DFT results

TiSi2 in #63, Co(Si), Si site, Wyckoff 4c, nearest neighbor Si, d_NN = 2.38 Å by DFT (PBEsol) (remark: not checked against measurements) => E_f − E_f,min for Co sites, Ti-rich limit bounded by zero native defect formation energy 0.85 eV, E_f − E_f,min for Co sites, Si-rich limit bounded by zero native defect formation energy 1.70 eV, E_f − E_f,min for Co sites at mid-range chemical potentials 0.85 eV
TiSi in #62, Co(Si) by r2SCAN meta-GGA (remark: not checked against measurements; it's magnetic in only some functionals) => E_f − E_f,min for Co sites, Ti-rich limit bounded by zero native defect formation energy 0.00 eV, E_f − E_f,min for Co sites, Si-rich limit bounded by zero native defect formation energy 2.95 eV, E_f − E_f,min for Co sites at mid-range chemical potentials 0.00 eV
RhSi in #62, Co(Rh) by RPBE (remark: not checked against measurements; it's magnetic in only some functionals) => E_f − E_f,min for Co sites, Rh-rich limit bounded by zero native defect formation energy 1.16 eV, E_f − E_f,min for Co sites, Si-rich limit bounded by zero native defect formation energy 0.00 eV, E_f − E_f,min for Co sites at mid-range chemical potentials 0.00 eV
CuAl in #12, Co(Cu), Cu sublattice 4i, first neighbor Al, first-neighbor distance 2.49 Å, cell choice β = 125° by r2SCAN meta-GGA (remark: not checked against measurements) => E_f − E_f,min for Co sites, Cu-rich limit bounded by zero native defect formation energy 0.03 eV, E_f − E_f,min for Co sites, Al-rich limit bounded by zero native defect formation energy 0.03 eV, E_f − E_f,min for Co sites at mid-range chemical potentials 0.03 eV
RuAl in #221, Co(Ru) by RPBE (remark: not checked against measurements; it's magnetic in only some functionals) => E_f − E_f,min for Co sites, Ru-rich limit bounded by zero native defect formation energy 0.26 eV, E_f − E_f,min for Co sites, Al-rich limit bounded by zero native defect formation energy 0.00 eV, E_f − E_f,min for Co sites at mid-range chemical potentials 0.00 eV
Al3Nb in #139, Co(Nb), Al3Ti-type structure by RPBE (remark: not checked against measurements) => E_f − E_f,min for Co sites, Al-rich limit bounded by zero native defect formation energy 0.00 eV, E_f − E_f,min for Co sites, Nb-rich limit bounded by zero native defect formation energy 1.72 eV, E_f − E_f,min for Co sites at mid-range chemical potentials 0.00 eV
NiSi in #62, Co(Ni) by DFT (PBEsol) (remark: not checked against measurements) => E_f − E_f,min for Co sites, Ni-rich limit bounded by zero native defect formation energy 0.00 eV, E_f − E_f,min for Co sites, Si-rich limit bounded by zero native defect formation energy 0.00 eV, E_f − E_f,min for Co sites at mid-range chemical potentials 0.00 eV